{"compound": "Pb2STe", "space_group": "Cm, no. 8", "method": "PET-MAD-S 1.6 (machine-learned potential)", "E_form [eV atom⁻¹]": -0.59}
{"compound": "Al2CS", "space_group": "R-3m, no. 166", "method": "PBE", "E_form [eV atom⁻¹]": -0.39}
{"compound": "InGaSeTe", "space_group": "P3m1", "method": "PET-OMAD-S+D3(BJ) (machine-learned potential)", "E_form [eV atom⁻¹]": -0.32}
{"compound": "La2Pt3AuSn4", "space_group": "Amm2", "method": "PBE", "remark": "doubtful: it includes the strain energy of another functional's geometry", "E_form [eV atom⁻¹]": -0.76}
{"compound": "WMoTeSSe2", "space_group": "Pm", "method": "LDA", "remark": "doubtful: it includes the strain energy of another functional's geometry", "E_form [eV atom⁻¹]": -0.61}
{"compound": "SiGeO4", "space_group": "I41md", "method": "LDA", "E_form [eV atom⁻¹]": -2.61}
{"compound": "CNNbTa", "space_group": "P3m1, no. 156", "method": "r²SCAN", "E_form [eV atom⁻¹]": -0.98}
{"compound": "LuZrPt2Au2 intermetallic", "space_group": "Cm, no. 8", "method": "PBE", "E_form [eV atom⁻¹]": -0.92}
{"compound": "Pt2SSe2Te", "space_group": "P3m1, no. 156", "method": "r2SCAN+rVV10", "remark": "doubtful: it includes the strain energy of another functional's geometry", "E_form [eV atom⁻¹]": -0.40}
{"compound": "Bi3SbTeSe5", "system": "sheet", "method": "SevenNet-l3i5 (machine-learned potential)", "E_form [eV atom⁻¹]": -0.32}
{"compound": "SnSi3C4", "space_group": "P-43m", "method": "LDA", "E_form [eV atom⁻¹]": 0.08}
{"compound": "NiAgCu2 intermetallic", "space_group": "I-4m2, no. 119", "method": "PET-OMat-S (machine-learned potential)", "E_form [eV atom⁻¹]": 0.12}